First-principles data

DFT (LDA) run on tetragonal Ag4 Br3 I1 [I-42m] finished: elastic stiffness coefficient c33 = 43.96 GPa, elastic stiffness coefficient c44 = 6.82 GPa, Poisson's ratio from the Hill-averaged bulk and shear moduli = 0.451, longitudinal sound speed in the polycrystalline material = 2.876 km/s, transverse elastic wave velocity in the polycrystal = 0.857 km/s, θD^el = 94.28 K
DFT-PBEsol run on tetragonal Ge3 Si7 [I-4m2] finished: E_f = 0.01 eV atom⁻¹
rev-vdW-DF2 run on trigonal Al2 Ga1 N6 Sc3 [P3m1] finished: E_f = -1.45 eV atom⁻¹
DFT-r2SCAN run on tetragonal Ge2 La1 Pd1 Zn1 [I-4m2] finished: ρλ figure of merit for c-axis transport = 23.19 10⁻¹⁶ Ω m²
DFT-PBEsol run on triclinic Ga4 S1 Se7 [P1] finished: electron effective mass m* = 0.18 m_e
DFT-HSE06 run on tetragonal Au1 F4 Na1 [I4/mcm] finished: theoretical energy gap = 4.45 eV
DFT-r2SCAN run on orthorhombic Ca1 La1 Ni1 [Cmcm] finished: cell volume per atom = 29.5 Å³/atom
DFT-PBEsol run on monoclinic Bi1 S1 Sc2 [C2/m] finished: cell volume per atom = 21.1 Å³/atom